Calculated properties

the Ti2GeO6 (001) surface in P4_2/mnm (13.2 Å film) was studied in LDA+U, where its ionization potential (IP) equals 5.81 eV.
Within DFT (r2SCAN), the (100) surface of YPtZnAl2 in I4mm (12.2 Å film) is found to have an electronic DOS in a window of about ±0.2 eV centered on the Fermi energy of 0.629 states/eV per atom.
Within r²SCAN+SOC, the neutral point defect Al_i in Hf2AlN in R-3m (28-atom cell) is found to have an electronic DOS in a window of about ±0.4 eV centered on the Fermi energy of 0.407 states/eV per atom.
AgCo4MnSe8 in F-43m was studied in DFT (r2SCAN), where its electronic DOS in a window of about ±0.4 eV centered on the Fermi energy equals 0.313 states/eV per atom, its near-EF spin polarization equals 35.32 % and its maximum site-projected spin moment equals 4.068 μB.
Within DFT-PBEsol, the point defect Hf_Mo (8-fold site) in V4Mo3Co in P4/mmm (1 in 12) is found to have a substitution energy of 0.78 eV.
Within PET-MAD-S 1.6 (machine-learned potential), TiNb2C in Pmn2_1 is found to have a compression modulus of 162 GPa.
The point defect Te_Se (next to 1 Hf and 2 Ta) in TiHf2TaSe8 in C2/m (1 in 24) was studied in HSE06+D3(BJ), where its electronic DOS in a window of about ±0.4 eV centered on the Fermi energy equals 0.277 states/eV per atom.
Within DFT (r2SCAN), TiVW4N6 in Pm is found to have an a of 5.685 Å, a lattice parameter b of 2.802 Å and a c of 7.516 Å.